DFT results

According to r2SCAN+rVV10, a Zr atom (bonded to 4 N, and to 3 O of the surface) of intact adsorbed Zr(NEtMe)4 on bare α-Al2O3 (0001) substrate (adsorption density 0.73 nm⁻²) has a shortest Zr-N bond distance of 2.12 Å, a largest bond length d(Zr–N) of 2.38 Å, a minimum Zr–O bond distance to the substrate of 2.39 Å, a largest Zr(adsorbate)–O(surface) bond distance of 2.42 Å and a vertical offset Δz from the highest non-H atom of the pre-adsorption surface of 1.9 Å. At the r2SCAN+rVV10 level, a Zr atom (bonded to 3 N and 5 C, and to O of the surface) of intact adsorbed ZrCp(NMe2)3 on clean amorphous InGaZnO4 (adsorption density 0.86 nm⁻²) (remark: one small patch, and a learned potential made the glass; at best metastable, as a reacted form is lower) shows a shortest Zr-N bond distance of 2.09 Å, a largest bond length d(Zr–N) of 2.38 Å, a shortest Zr-C bond distance of 2.51 Å, a largest bond length d(Zr–C) of 2.57 Å, an adsorbate–substrate bond distance d(Zr–O) of 2.12 Å and a vertical offset Δz from the highest non-H atom of the pre-adsorption surface of 1.3 Å.